Calculated properties

## Au₂AlGaSe₄ [I222, No. 23]
rev-vdW-DF2 results
heat of formation: -0.46 eV per atom

## Al₄ZrGeO₁₀ [Amm2, No. 38]
hybrid DFT (HSE06) results
remark: doubtful: it includes the strain energy of another functional's geometry
heat of formation: -2.94 eV per atom

## Mo3Rh [Pm-3n]
hybrid DFT (HSE06) results
remark: doubtful: it includes the strain energy of another functional's geometry
heat of formation: 0.05 eV per atom

## Ga₅AlN₂As₄ [Cm, No. 8]
hybrid DFT (HSE06) results
remark: doubtful: it includes the strain energy of another functional's geometry
heat of formation: -0.31 eV per atom